DFT results

NaAgCdSiTe₄ in I4̄; GGA-PBEsol; heat of formation: -0.29 eV per atom
MgZr₂Ta in Cmmm; GGA-PBEsol; electronic DOS in a window of about ±0.2 eV centered on the Fermi energy: 0.985 states/eV per atom; mean carrier speed at the Fermi energy: 2.953 10⁵ m/s; Hill-averaged shear modulus GH: 34.75 GPa; VRH Young's modulus: 91.97 GPa; direction-averaged Drude plasma frequency: 4.122 eV; (ρλ)_avg over directions: 12.81 10⁻¹⁶ Ω m²
MgZn₄S₄Se in R3m; GGA-PBEsol; incompressibility: 70 GPa
Ca₃SSe₂ in P3̄m1, under an applied pressure of 2 GPa; r²SCAN (remark: without LO-TO splitting); ω_max(Γ): 301 cm-1
ZrTiGe in P6̄2m; TPSS; average volume per atom: 17.8 Å3/atom
RuPt in P4/mmm, under +3.6% shear between [100] and [001]; MACE-MPA-0 (machine-learned potential); strain energy per atom: 11.87 meV/atom; shear component of the stress tensor: 7.186 GPa
Ag2InAlO2Se2 in P1; GGA-PBEsol (remark: doubtful: it relaxed to a cell whose proportions differ from the given one's by over 8%); electronic DOS in a window of about ±0.2 eV centered on the Fermi energy: 0.115 states/eV per atom
NaAlSiSe4 in I-4, on the lattice of AgAlSiSe4; r²SCAN (remark: without LO-TO splitting); ω_max(Γ): 435 cm-1
Sn₂GeSi₅ in P4̄2m; TPSS (remark: doubtful: the gap is so narrow that the bands may be inverted); electron effective mass m*: 0.13 mₑ
Ga₂AlBi₃ in Pmm2; r²SCAN+rVV10; computed bandgap energy: 0.00 eV
CaMnSiCO₆ in R3; r²SCAN (remark: doubtful); hole effective mass (harmonic mean over directions): 5.776 mₑ
SnSiO₄ in Cmmm; G0W0+BSE; index of refraction at 589 nm (excitons included): 1.892
Sr₂Li₂HfSe₅ in C2/m, -1.5% biaxial strain parallel to (001); GGA-PBEsol (remark: without LO-TO splitting); ω_max(Γ): 435 cm-1
Sr₂Rh₃Zn in R3̄m; GGA-PBEsol; computed bandgap energy: 0.00 eV
NaLiSeO₄ in I4̄; LDA (remark: doubtful: it relaxed to a cell whose proportions differ from the given one's by over 8%); min. optical phonon freq. at Γ (imag. as negative): 104.3 cm-1
Nb2Co in I4/mcm, +3% biaxial strain in the (110) plane, other dimensions held; PET-OMAD-S (machine-learned potential) (remark: without LO-TO splitting); ω_max(Γ): 232 cm-1